DFT results

We ran SCAN on NbVIr2O8 (Immm) (remark: doubtful: it includes the strain energy of another functional's geometry) and found that its formation energy is -1.89 eV per atom.